{"compound": "hexagonal Hf", "space_group": "P63/mmc", "system": "manganese impurity atoms dissolved", "method": "r²SCAN", "remark": "this method missed its lab check on differences between solutes", "equilibrium activation energy of diffusion by vacancies, from its most stable site [eV]": 3.53}
{"compound": "hexagonal Ru", "space_group": "P63/mmc", "system": "osmium impurity atoms dissolved", "method": "r²SCAN", "remark": "this method missed its lab check on differences between solutes", "equilibrium activation energy of diffusion by vacancies, from its most stable site [eV]": 5.49}